* tetragonal Co2Sc3Sn (No. 123): r2SCAN (remark: doubtful: it relaxed to a cell whose proportions differ from the given one's by over 8%) theoretical electronic band gap 0.00 eV